First-principles data

DFT-PBEsol predicts that cubic TaN (remark: doubtful) has a D(E) averaged from about 0.2 eV below to about 0.2 eV above EF of 0.367 states/eV per atom.
DFT (LDA) predicts that SnGe (space group Pmma) (at 6 GPa) (remark: doubtful) has a D(E) averaged from about 0.2 eV below to about 0.2 eV above EF of 0.061 states/eV per atom.